{"compound": "OSiTi3", "space_group": "Pm-3m", "method": "MS-B86bl", "volume [Å³ per atom]": 13.5}